r²SCAN predicts that Re at the Σ11 (113)[1-10] symmetric tilt grain boundary in bcc Mo (most stable site, one solute atom per 0.99 nm²) has a shortest Re–Mo interatomic distance involving the solute of 2.48 Å, a Bader charge of the Re solute of -0.90 e and a V_Voronoi of the Re solute of 14.8 Å^3.
r²SCAN predicts that Re segregant at the O-terminated Mo(110)/SiO2(0001) coincidence interface (SiO2 as α-quartz) (preferred site, area per solute 1.19 nm², surface cell ratio 17:6, relative rotation 4.7°, residual SiO2 strain -0.9% / -4.3%) (remark: an idealized interface, with no sites tried inside the SiO2; the partner has distorted) has a shortest Re–Mo interatomic distance involving the solute of 2.62 Å, a Bader charge of the Re solute of -0.87 e and a V_Voronoi of the Re solute of 15.8 Å^3.